crystal; space group; method; E_f [eV/atom]
Mo4Fe3; P6/mmm, No. 191; r2SCAN; 0.1